Task: estimate the r²SCAN result for tantala (space group Cmmm, No. 65) ((001) plane strained biaxially by +2.25%).
Answer: wavenumber of the lowest-lying optical phonon at the Brillouin zone centre (negative if imaginary) -105.0 cm⁻¹, mean electronic dielectric constant ε_∞ 4.915 and static refractive index n(0) averaged over directions 2.217
When unstrained Ta2O5 (phase not stated) is measured, the electronic permittivity is 4.84 (from refractive index squared) and the refractive index is 2.24 (single crystal, at 514.5 nm).

Q: What does vdW-DF-cx give for ZrMn₄Al₈ intermetallic (space group I4/mmm, No. 139)?
A: The cell volume per atom is 14.1 Å^3/atom.